Simulation summary

* a-SiO2 surface at a coverage of 4.1 OH/nm², band of the antisymmetric C-H stretch of CH2 bonded to C and N (one mode per cell) at the reacting site after the step O-H* + (O)2Hf(NEtMe)2* → (O)3Hf(NEtMe)* + HNEtMe (earlier: Hf(NEtMe)4 binds at O-H and loses NEtMe as HNEtMe, then the grafted group loses NEtMe as HNEtMe to another O-H), 1.5 nm² cell: GGA-PBEsol (remark: such values missed their lab check in r2SCAN+rVV10; one small patch, and a learned potential made the glass; the product may have lower forms) harm. freq. 2956 cm⁻¹